Relaxed structures from a DFT study of interstitial Be at the Ga core of the 30° Shockley partial in GaAs (F-43m)

They can include metastable forms and reference structures, such as a clean host or a free molecule. Learned potentials proposed many of the starting structures, and made any amorphous part.

The defect in the dipole's cell (As288BeGa288, charge +1, net moment 1 μB), relaxed in r2SCAN:
577
Lattice="21.4436 -19.6645 0.9696 20.3312 19.6645 -0.8532 0 0 16.0337" pbc="T T T"
As 12.493 9.403 -0.358
Ga 28.725 10.215 -0.286
As 17.194 6.13 -0.182
Ga 26.457 6.934 -0.201
As 19.488 9.391 -0.163
As 26.426 9.384 -0.208
Ga 14.827 10.211 -0.234
Ga 21.804 10.203 -0.157
As 14.854 12.676 -0.21
Ga 24.115 13.473 -0.15
As 21.911 2.849 -0.068
Ga 17.26 3.679 -0.115
Ga 24.214 3.669 -0.091
As 24.15 6.12 -0.149
Ga 19.514 6.938 -0.149
As 21.805 12.658 -0.123
Ga 17.189 13.48 -0.133
As 24.137 15.928 -0.076
As 17.253 15.937 -0.048
Ga 19.585 16.774 -0.022
As 12.969 -0.461 0.144
Ga 15.214 0.41 0.056
Ga 22.021 0.398 0.05
Ga 26.86 -2.859 0.246
Ga 12.987 -2.923 0.289
As 29.292 -6.94 0.406
As 31.638 -3.594 0.41
Ga 10.729 -6.311 0.471
Ga 31.62 -6.084 0.5
As 10.757 -3.902 0.477
As 8.392 -7.016 0.596
Ga 6.101 -2.906 0.72
Ga 33.992 -2.83 0.845
As 6.139 -0.432 0.859
Ga 3.902 0.44 0.966
As 41.227 -0.426 1.098
Ga 38.945 0.418 1.16
As 4.219 2.882 1.203
As 34.18 -0.369 1.275
Ga 6.581 3.683 1.268
As 6.635 6.141 1.371
Ga 34.453 3.744 1.488
As 34.518 6.184 1.525
As 32.116 3.05 1.559
Ga 8.981 6.924 1.559
Ga 29.924 6.968 1.626
Ga 11.327 10.246 1.62
As 11.426 2.805 1.685
As 13.688 6.127 1.723
As 29.894 9.412 1.687
As 9.582 -0.627 1.765
Ga 13.742 3.67 1.8
Ga 27.698 3.676 1.809
As 27.626 6.132 1.791
Ga 16.015 6.943 1.807
As 15.999 9.4 1.784
As 22.96 9.386 1.843
Ga 18.325 10.208 1.838
Ga 25.27 10.198 1.804
As 25.262 12.649 1.835
As 18.432 2.854 1.914
As 25.395 2.859 1.908
Ga 20.744 3.669 1.924
As 20.678 6.121 1.864
Ga 22.99 6.934 1.854
As 18.34 12.665 1.873
Ga 20.66 13.483 1.892
As 30.052 -0.4 1.961
Ga 25.504 0.412 2.023
As 20.71 15.939 1.975
Ga 23.027 16.771 1.957
As 16.277 -0.419 2.116
As 23.212 -0.423 2.055
Ga 11.765 0.391 2.077
Ga 18.574 0.406 2.073
As 18.729 -16.786 2.206
Ga 21.045 -15.956 2.174
As 21.042 -3.689 2.194
Ga 16.408 -2.872 2.219
Ga 23.353 -2.873 2.197
As 21.106 -13.502 2.25
Ga 16.49 -12.673 2.308
Ga 23.427 -12.685 2.262
As 16.498 -10.225 2.334
As 23.449 -10.229 2.291
Ga 18.807 -9.409 2.291
Ga 25.774 -9.417 2.335
As 18.787 -6.957 2.275
As 25.768 -6.958 2.31
Ga 21.099 -6.142 2.26
As 14.116 -3.71 2.308
As 28.053 -3.677 2.293
Ga 30.372 -2.824 2.338
Ga 14.154 -6.164 2.352
Ga 28.093 -6.138 2.383
Ga 9.556 -3.016 2.408
As 30.447 -10.262 2.487
Ga 11.872 -9.449 2.461
As 11.861 -7.006 2.495
As 32.792 -6.939 2.539
Ga 32.167 0.721 2.485
Ga 7.235 -6.208 2.614
As 7.251 -3.763 2.67
Ga 7.493 0.409 2.747
Ga 35.133 -6.154 2.751
As 35.188 -3.687 2.834
Ga 37.548 -2.894 2.932
As 2.833 -0.428 2.975
Ga 0.552 0.42 3.034
As 37.789 -0.438 3.139
Ga 35.528 0.41 3.264
As 7.795 2.823 3.261
As 35.601 2.88 3.449
Ga 10.169 3.582 3.611
As 10.162 6.068 3.596
Ga 33.376 6.983 3.552
Ga 31.057 3.838 3.669
As 31.047 6.253 3.663
Ga 12.491 6.926 3.702
As 12.493 9.402 3.652
Ga 28.739 10.21 3.709
As 14.926 2.85 3.848
As 28.82 2.865 3.84
As 17.188 6.124 3.828
Ga 26.464 6.945 3.794
As 19.489 9.391 3.845
As 26.432 9.395 3.797
Ga 14.824 10.217 3.775
As 14.845 12.683 3.801
As 21.922 2.852 3.936
Ga 17.252 3.669 3.897
Ga 24.224 3.673 3.905
As 24.159 6.124 3.856
Ga 19.51 6.936 3.86
Ga 21.807 10.206 3.851
As 21.816 12.663 3.884
Ga 17.179 13.484 3.879
Ga 24.13 13.483 3.857
As 24.181 15.942 3.929
Ga 22.057 0.403 4.05
Ga 28.903 0.397 3.986
As 17.233 15.941 3.969
Ga 19.564 16.771 3.992
As 19.765 -0.42 4.069
As 26.627 -0.425 4.062
Ga 15.056 0.406 4.09
As 22.183 -16.784 4.171
Ga 17.576 -15.954 4.223
Ga 24.514 -15.954 4.184
As 17.577 -3.693 4.22
As 24.529 -3.695 4.225
Ga 19.878 -2.872 4.189
As 12.732 -0.44 4.2
As 17.637 -13.5 4.295
As 24.583 -13.5 4.269
Ga 19.95 -12.682 4.263
Ga 26.915 -12.689 4.334
As 19.964 -10.227 4.292
Ga 15.346 -9.416 4.35
Ga 22.281 -9.413 4.291
As 15.326 -6.968 4.341
As 22.264 -6.958 4.273
Ga 17.63 -6.145 4.281
Ga 24.584 -6.149 4.299
Ga 12.94 -2.89 4.301
Ga 26.843 -2.87 4.261
As 13.047 -10.246 4.434
As 26.948 -10.227 4.354
As 29.295 -6.939 4.413
As 31.654 -3.592 4.41
Ga 29.282 -9.414 4.463
Ga 10.671 -6.148 4.486
Ga 31.625 -6.08 4.506
As 10.637 -3.669 4.5
As 8.386 -7.005 4.601
Ga 6.17 -2.908 4.722
Ga 34.03 -2.864 4.846
As 6.414 -0.443 4.818
Ga 4.089 0.413 4.938
Ga 32.243 0.662 5.006
As 41.153 -0.428 5.125
Ga 38.871 0.42 5.198
As 4.247 2.87 5.202
As 34.371 -0.44 5.257
Ga 6.596 3.672 5.262
As 6.645 6.134 5.367
Ga 34.516 3.769 5.484
As 34.533 6.202 5.542
As 32.225 3.003 5.635
Ga 8.985 6.924 5.561
Ga 11.326 10.248 5.628
As 11.385 2.781 5.716
As 13.676 6.11 5.737
Ga 29.901 7 5.698
As 29.891 9.435 5.71
Ga 13.723 3.646 5.818
Ga 27.658 3.691 5.831
As 27.614 6.141 5.799
Ga 16.007 6.933 5.815
As 15.995 9.394 5.79
Ga 18.323 10.204 5.845
Ga 25.269 10.193 5.812
As 25.257 12.642 5.849
As 18.439 2.855 5.918
As 25.37 2.855 5.925
Ga 20.75 3.669 5.928
As 20.681 6.121 5.87
Ga 22.992 6.932 5.859
As 22.96 9.384 5.851
As 18.341 12.662 5.877
Ga 20.663 13.482 5.896
As 30.217 -0.366 5.964
Ga 18.592 0.406 6.045
As 20.716 15.939 5.973
Ga 23.034 16.777 5.95
As 16.302 -0.424 6.064
As 23.195 -0.425 6.081
Ga 25.482 0.405 6.053
As 18.71 -16.784 6.214
Ga 21.031 -15.954 6.184
As 21.039 -3.689 6.209
Ga 16.41 -2.876 6.212
Ga 23.349 -2.875 6.209
As 21.1 -13.5 6.26
Ga 16.506 -12.662 6.317
Ga 23.421 -12.679 6.272
As 16.503 -10.216 6.347
As 23.448 -10.223 6.299
Ga 18.812 -9.405 6.303
Ga 25.775 -9.412 6.346
As 18.787 -6.954 6.29
As 25.773 -6.952 6.318
Ga 14.161 -6.165 6.346
Ga 21.098 -6.142 6.272
As 14.119 -3.713 6.286
As 28.07 -3.665 6.296
Ga 30.396 -2.804 6.333
Ga 11.625 0.379 6.274
Ga 11.877 -9.448 6.438
As 11.865 -7.008 6.436
Ga 28.1 -6.129 6.39
As 30.448 -10.263 6.493
As 32.788 -6.938 6.55
Ga 7.23 -6.224 6.631
Ga 9.524 -3.015 6.625
As 7.226 -3.782 6.715
Ga 35.128 -6.155 6.773
As 35.175 -3.692 6.871
As 2.867 -0.42 6.913
Ga 7.35 0.429 6.948
Ga 37.528 -2.884 6.953
Ga 0.579 0.421 6.991
As 37.706 -0.422 7.191
As 9.516 -0.621 7.256
Ga 35.423 0.459 7.321
As 7.757 2.849 7.289
As 35.6 2.908 7.477
Ga 10.147 3.599 7.633
As 10.153 6.079 7.608
Ga 33.373 7 7.567
Ga 31.063 3.756 7.675
As 31.067 6.196 7.678
Ga 12.487 6.929 7.711
As 12.492 9.404 7.659
Ga 28.725 10.214 7.73
As 28.805 2.891 7.847
As 17.194 6.131 7.835
Ga 26.454 6.938 7.813
As 26.425 9.386 7.808
Ga 14.827 10.212 7.783
As 14.853 12.675 7.809
Ga 28.981 0.453 7.928
As 14.949 2.849 7.854
As 21.91 2.849 7.949
Ga 17.262 3.68 7.902
Ga 24.211 3.671 7.923
As 24.15 6.121 7.868
Ga 19.515 6.938 7.867
As 19.488 9.391 7.853
Ga 21.805 10.203 7.86
As 21.805 12.658 7.893
Ga 17.186 13.483 7.883
Ga 24.116 13.472 7.866
As 24.137 15.927 7.94
As 26.694 -0.414 8.046
As 17.25 15.941 7.967
Ga 19.583 16.775 7.995
As 19.725 -0.418 8.086
Ga 15.214 0.41 8.073
Ga 22.026 0.398 8.067
As 22.187 -16.785 8.17
Ga 17.584 -15.952 8.243
Ga 24.519 -15.958 8.182
As 17.561 -3.688 8.231
As 24.539 -3.688 8.232
Ga 19.865 -2.869 8.199
As 12.969 -0.461 8.161
As 17.638 -13.498 8.309
As 24.585 -13.503 8.269
Ga 19.951 -12.681 8.274
Ga 26.92 -12.7 8.335
As 19.968 -10.226 8.302
Ga 22.284 -9.411 8.301
As 22.271 -6.956 8.282
Ga 17.619 -6.141 8.292
Ga 24.59 -6.143 8.306
Ga 12.988 -2.922 8.306
Ga 26.856 -2.864 8.261
As 13.028 -10.218 8.447
As 26.949 -10.235 8.36
Ga 15.338 -9.411 8.361
As 15.312 -6.96 8.353
As 29.291 -6.942 8.423
As 31.638 -3.594 8.422
Ga 29.281 -9.419 8.471
Ga 10.731 -6.311 8.487
Ga 31.619 -6.081 8.517
As 10.758 -3.902 8.494
As 8.394 -7.016 8.613
Ga 6.102 -2.909 8.736
Ga 33.995 -2.829 8.87
As 6.139 -0.434 8.876
Ga 3.903 0.439 8.981
As 41.217 -0.425 9.113
Ga 38.93 0.417 9.173
As 4.218 2.881 9.219
As 34.185 -0.381 9.282
Ga 6.581 3.683 9.284
As 6.635 6.141 9.388
Ga 34.499 3.762 9.52
As 34.527 6.197 9.553
Ga 8.98 6.924 9.576
Ga 11.326 10.247 9.638
As 11.427 2.805 9.701
As 32.19 3.024 9.697
As 13.688 6.127 9.74
Ga 29.906 6.993 9.701
As 29.892 9.431 9.715
As 9.582 -0.628 9.782
Ga 13.742 3.67 9.817
As 27.618 6.141 9.812
Ga 16.016 6.942 9.823
As 15.999 9.4 9.801
Ga 25.271 10.198 9.824
As 18.434 2.855 9.931
As 25.376 2.855 9.933
Ga 20.747 3.669 9.944
Ga 27.663 3.691 9.871
As 20.679 6.121 9.881
Ga 22.991 6.934 9.874
As 22.961 9.386 9.861
Ga 18.326 10.208 9.854
As 25.263 12.648 9.852
As 18.34 12.665 9.888
Ga 20.66 13.483 9.908
As 30.044 -0.416 9.991
Ga 25.515 0.406 10.036
As 20.71 15.939 9.99
Ga 23.027 16.771 9.973
As 16.278 -0.418 10.133
As 23.218 -0.423 10.073
Ga 11.765 0.391 10.094
Ga 18.575 0.407 10.09
As 18.723 -16.787 10.225
Ga 21.04 -15.957 10.191
As 21.043 -3.688 10.211
Ga 16.409 -2.871 10.236
Ga 23.354 -2.874 10.214
Ga 32.177 0.668 10.244
As 21.104 -13.503 10.268
Ga 16.501 -12.665 10.328
Ga 23.426 -12.686 10.279
As 23.448 -10.23 10.308
Ga 18.811 -9.406 10.309
As 18.789 -6.954 10.293
As 25.766 -6.96 10.327
Ga 21.101 -6.14 10.277
As 14.117 -3.708 10.326
As 28.049 -3.683 10.308
As 16.502 -10.218 10.352
Ga 25.773 -9.418 10.352
Ga 14.156 -6.162 10.371
Ga 28.09 -6.142 10.399
Ga 9.557 -3.017 10.426
Ga 30.37 -2.839 10.352
As 30.447 -10.262 10.504
Ga 11.877 -9.444 10.487
As 11.862 -7.003 10.514
As 32.791 -6.938 10.557
Ga 7.236 -6.211 10.634
As 7.252 -3.765 10.687
Ga 35.133 -6.156 10.773
Ga 7.493 0.409 10.763
As 35.188 -3.693 10.856
Ga 37.546 -2.894 10.95
As 2.832 -0.429 10.989
Ga 0.551 0.42 11.047
As 37.784 -0.439 11.16
Ga 35.512 0.386 11.256
As 7.795 2.823 11.277
As 35.602 2.864 11.483
Ga 10.169 3.582 11.627
As 10.162 6.068 11.613
Ga 33.378 6.985 11.583
Ga 31.061 3.843 11.723
As 31.049 6.258 11.712
Ga 12.491 6.925 11.718
As 12.493 9.402 11.668
Ga 28.739 10.209 11.746
As 17.188 6.123 11.844
Ga 26.463 6.946 11.829
As 26.431 9.395 11.818
Ga 14.825 10.215 11.793
As 14.846 12.68 11.82
As 14.926 2.85 11.865
As 28.821 2.885 11.872
Ga 17.252 3.669 11.914
Ga 24.225 3.673 11.94
As 24.158 6.124 11.876
Ga 19.51 6.936 11.877
As 19.489 9.391 11.861
Ga 21.807 10.206 11.869
As 21.816 12.663 11.9
Ga 17.181 13.481 11.895
Ga 24.131 13.483 11.874
As 24.181 15.942 11.946
Ga 28.895 0.427 11.984
As 21.923 2.853 11.958
As 17.236 15.938 11.983
Ga 19.566 16.771 12.008
As 19.766 -0.42 12.085
As 26.629 -0.424 12.088
Ga 15.056 0.406 12.107
Ga 22.058 0.403 12.066
As 22.183 -16.784 12.187
Ga 17.572 -15.958 12.249
Ga 24.513 -15.955 12.2
As 17.577 -3.693 12.237
As 24.531 -3.693 12.243
Ga 19.878 -2.871 12.206
As 12.732 -0.44 12.217
As 17.636 -13.503 12.316
As 24.583 -13.5 12.286
Ga 19.949 -12.683 12.281
As 19.964 -10.228 12.31
Ga 22.281 -9.413 12.309
As 22.265 -6.958 12.291
Ga 17.63 -6.145 12.299
Ga 24.585 -6.148 12.316
Ga 12.94 -2.89 12.319
Ga 26.847 -2.87 12.277
Ga 26.915 -12.689 12.351
As 26.949 -10.227 12.371
Ga 15.347 -9.415 12.37
As 15.327 -6.968 12.359
As 29.295 -6.937 12.43
As 31.652 -3.587 12.43
As 13.048 -10.246 12.458
Ga 29.282 -9.414 12.481
Ga 10.671 -6.148 12.506
Ga 31.625 -6.078 12.524
As 10.637 -3.668 12.518
As 8.385 -7.005 12.624
Ga 6.17 -2.908 12.738
As 6.414 -0.443 12.834
Ga 32.256 0.731 12.757
Ga 34.028 -2.85 12.861
Ga 4.089 0.413 12.953
As 41.158 -0.429 13.14
Ga 38.878 0.42 13.205
As 4.247 2.87 13.218
As 34.355 -0.42 13.283
Ga 6.596 3.673 13.278
As 6.646 6.135 13.384
Ga 34.479 3.747 13.513
As 34.524 6.186 13.57
Ga 8.986 6.924 13.577
Ga 11.327 10.248 13.645
As 11.384 2.781 13.733
As 29.893 9.418 13.739
As 32.164 3.041 13.768
Ga 13.722 3.646 13.834
As 13.676 6.11 13.753
As 27.62 6.137 13.823
Ga 16.008 6.932 13.832
Ga 29.92 6.976 13.774
As 15.996 9.392 13.807
Ga 25.268 10.193 13.834
As 18.437 2.854 13.936
Ga 20.747 3.669 13.948
Ga 27.692 3.684 13.906
As 20.68 6.121 13.888
Ga 22.991 6.932 13.88
As 22.959 9.384 13.869
Ga 18.324 10.203 13.862
As 25.256 12.643 13.866
As 18.342 12.661 13.894
Ga 20.663 13.482 13.912
As 30.225 -0.344 13.992
As 25.39 2.861 13.952
As 20.717 15.939 13.989
Ga 23.034 16.777 13.967
As 16.302 -0.425 14.08
As 23.191 -0.425 14.097
Ga 18.592 0.405 14.062
Ga 25.473 0.413 14.071
As 18.715 -16.786 14.233
Ga 21.034 -15.954 14.201
As 21.039 -3.69 14.226
Ga 16.409 -2.877 14.23
Ga 23.349 -2.875 14.227
As 21.101 -13.5 14.277
Ga 16.494 -12.672 14.335
Ga 23.422 -12.678 14.289
As 23.45 -10.222 14.316
Ga 18.808 -9.409 14.32
As 18.786 -6.957 14.307
As 25.776 -6.948 14.336
Ga 21.097 -6.143 14.29
As 14.118 -3.715 14.304
As 28.076 -3.655 14.314
Ga 11.625 0.38 14.291
As 16.499 -10.223 14.366
Ga 25.777 -9.409 14.363
Ga 14.159 -6.167 14.365
Ga 28.104 -6.124 14.407
Ga 30.405 -2.8 14.361
As 30.449 -10.262 14.51
Ga 11.872 -9.451 14.463
As 11.864 -7.01 14.455
As 32.789 -6.937 14.566
Ga 9.523 -3.014 14.643
Ga 7.228 -6.221 14.652
As 7.225 -3.78 14.732
Ga 35.129 -6.153 14.788
As 35.176 -3.686 14.882
As 2.87 -0.42 14.93
Ga 37.535 -2.893 14.969
Ga 0.583 0.421 15.006
Ga 7.35 0.43 14.964
As 37.74 -0.435 15.209
As 9.515 -0.62 15.273
Ga 35.473 0.444 15.327
As 7.757 2.849 15.306
As 35.602 2.9 15.495
Ga 32.168 0.925 15.635
Ga 10.147 3.599 15.65
As 10.153 6.079 15.624
Ga 33.318 6.967 15.585
Be 31.047 3.779 15.718
As 31.066 6.038 15.696
Ga 12.487 6.928 15.727
As 14.947 2.849 15.871
As 28.955 2.949 15.866
Ga 28.931 0.508 15.965
As 19.722 -0.42 16.102
As 26.676 -0.411 16.063
As 22.191 -16.785 16.187
Ga 24.522 -15.957 16.198
As 17.559 -3.692 16.248
As 24.542 -3.685 16.249
Ga 19.863 -2.871 16.215
Ga 17.585 -15.954 16.259
As 17.636 -13.501 16.325
As 24.587 -13.502 16.285
Ga 19.949 -12.682 16.291
As 19.968 -10.227 16.319
Ga 22.284 -9.41 16.318
As 22.271 -6.955 16.299
Ga 17.614 -6.146 16.309
Ga 24.591 -6.141 16.323
Ga 26.921 -12.699 16.352
As 26.95 -10.234 16.377
Ga 15.326 -9.424 16.377
As 15.308 -6.97 16.37
As 13.019 -10.243 16.463
Ga 29.282 -9.418 16.487
